K2PtCl4 (space group P4/mmm), Sb substituting for Pt, 1 in 4
functional: r2SCAN+D3(BJ)-ATM
net spin moment of the cell: 1 μB
largest spin moment on one atom: 0.285 μB

In$_2$Ga$_3$As$_5$ (11$\bar{2}$0) surface (space group R3m), 4.1 Å slab
functional: r2SCAN+D3(BJ)
remark: doubtful: it includes the strain energy of another functional's geometry
surface energy: 0.60 J/m²

SnSi4Ge5 (space group Cm), P substituting for Ge (next to 4 Si), 1 in 15
functional: GGA-PBEsol
substitution energy: 0.43 eV

Zn3SSeTe (space group P3m1, No. 156)
functional: GGA-PBE
volume: 24.2 Å³ per atom

Ga$_2$NAs (space group R3m)
functional: GGA-PBE
formation energy: -0.07 eV per atom

cubic potassium zinc fluoride
functional: PBEsol0
calculated widest gap near the Fermi level: 6.973 eV
calculated gap between filled and empty levels: 6.973 eV

rock-salt lithium iodide (110) surface, 6.3 Å slab
functional: GGA-PBEsol
electron affinity: 2.24 eV
observed: LiI (Fm-3m): electron affinity = 1.4 eV

Hf$_3$NbC$_4$ (space group R$\bar{3}$m)
functional: r²SCAN
lattice constant a: 3.250 Å
lattice constant c: 31.87 Å

TaWO$_4$ (space group P$\bar{4}$2$_1$m)
functional: GGA-PBEsol
formation energy: -2.33 eV per atom

InSb (indium antimonide) (space group P4/mmm)
functional: GGA-PBE
density: 7.068 g/cm³
mean distance to the nearest neighbour: 3.333 Å
mean distance from In to its 10 nearest neighbours: 3.334 Å
mean distance from Sb to its 10 nearest neighbours: 3.334 Å
observed: InSb (sphalerite, F-43m): density = 5.782 g/cm³ (X-ray density)

NiZnAs2Te2 (space group Pmn21), (100) surface, 6.5 Å film
functional: GGA-PBEsol
calculated band gap: 0.00 eV

Ta$_5$As$_4$ (110) surface (space group I4/m), 20.8 Å slab
functional: GGA-PBE
remark: doubtful: it includes the strain energy of another functional's geometry
surface energy: 1.00 J/m²